Simulation summary

Calculations on NbSeS (space group P3m1) with DFT (LDA) (remark: doubtful: it includes the strain energy of another functional's geometry) yield a relative energy taking the P-3m1 atomic ordering with 25% unlike-species pairs as zero of -2.963 meV atom⁻¹.